DFT results

When monoclinic SrGa4O7 (C2/c) is calculated with DFT (PBEsol), the E_f is -2.14 eV/atom.

When a neutral F vacancy in NaMgCuF6 (P312) (27-atom cell) is calculated with DFT (r2SCAN), the greatest distance moved by any host atom is 0.333 angstrom.

When the (100) surface of Y4CS3 (I4/mmm) (5.4 Å film) is calculated with DFT (r2SCAN), the surface energy is 0.72 J/m².

When hexagonal TiIrGe(11-20) (P-6m2) (8.5 Å thick layer) is calculated with DFT (PBEsol), the vacuum work function is 4.58 eV.

We ran SOGGA on tetragonal Y2AuAg3(110) (P4mm) (5.2 Å thick layer) and found that its electronic DOS in a window of about ±0.2 eV centered on the Fermi energy is 0.859 states/eV per atom.

When monoclinic ordered GaTe0.25S0.75 (Cm) is calculated with DFT-LDA, the theoretical band gap is 1.02 eV.

We ran DFT (r2SCAN) on orthorhombic Ba3Al2GeSi (Imm2) and found that its a-axis length is 4.333 angstrom, its lattice constant b is 5.151 angstrom, its c-axis length is 19.99 angstrom, its ρ is 4.218 g/cm3, its average nearest-neighbor distance ⟨d_NN⟩ is 2.985 angstrom and its smallest interatomic separation is 2.555 angstrom.

We ran PET-OMAD-S (machine-learned potential) on a (001)-oriented surface of foordite (SnNb2O6) (5.6 Å thick layer) (remark: doubtful: the cells may differ in a second way, such as a distortion that only some of them made, so their differences needn't come from the stated change) and found that its surface energy is 0.44 J/m².

We ran DFT (PBEsol) on a Te atom occupying a P lattice site (Te_P) in orthorhombic Ba5SbP2 (Fmmm) (substituted fraction x = 1/8) and found that its electronic DOS in a window of about ±0.4 eV centered on the Fermi energy is 0.681 states/eV per atom.

We ran DFT (PBEsol) on the neutral Sr vacancy (V_Sr) in cubic SrPd4Ag (F-43m) (24-atom cell, μ_i = μ_i(pure element)) (remark: doubtful) and found that its defect formation enthalpy ΔH_f is 4.28 eV.

We ran DFT-LDA on monoclinic CaMgAuIn(110) (C2/m) (12.4 Å thick layer) and found that its theoretical band gap is 0.00 eV.

When HfPdIn (P-62m) is calculated with PET-OMAD-S (machine-learned potential), the E_f is -0.58 eV/atom.

When a neutral interstitial F atom (F_i) in tetragonal CdFe2O4 (I41/amd) (supercell size: 28 atoms) is calculated with DFT (PBEsol) (remark: doubtful: the cells may be in different spin or electronic states, so their differences needn't come from the stated change), the total magnetization of the cell is 0.497 Bohr magnetons.

When B82-Zr2Al is calculated with hybrid DFT (HSE06), the electronic DOS in a window of about ±0.4 eV centered on the Fermi energy is 0.709 states/eV per atom, the arithmetic mean of the Voigt and Reuss shear moduli is 60.65 GPa, the Young's modulus (Voigt–Reuss–Hill average) is 153.5 GPa, the single-crystal elastic constant C11 is 190.6 GPa, the single-crystal elastic constant C12 is 98.87 GPa and the single-crystal elastic constant C13 is 51.08 GPa.

We ran r²SCAN+D3(BJ) on rhombohedral CaCuZnAl(11-20) (R3m) (8.5 Å thick layer) and found that its vacuum work function is 4.03 eV.

When a Ni atom occupying a Zn lattice site (Ni_Zn) (next to 1 Pd and 2 Zn) in monoclinic Ba3Pd2Zn4 (C2/m) (substituted fraction x = 1/12) is calculated with DFT (r2SCAN), the substitution energy is 0.49 eV.